Calculated properties

When Na2ScSbSe4 (P2/m) is calculated with DFT (PBEsol), the bulk modulus B is 43 GPa.
When a (100)-oriented surface of diantimony tritelluride (Sb2Te3) (Fdd2) (thickness t = 9.9 Å) is calculated with DFT (PBEsol), the ⟨d_NN⟩ is 2.844 Å, the film thickness (nucleus to nucleus) is 9.271 Å and the minimum interatomic distance is 2.772 Å.
When Li2Ba2BiSb (Imma) is calculated with LAK, the harmonic mean of the directional hole effective masses is 0.187 m_0.
We ran DFT (r2SCAN) on the W3MoCr2 (101) surface (P4/mmm) (thickness t = 8.7 Å) (remark: doubtful: a missing or small moment may come from starting with too little spin, or none) and found that its γ_surf is 3.75 J m-2.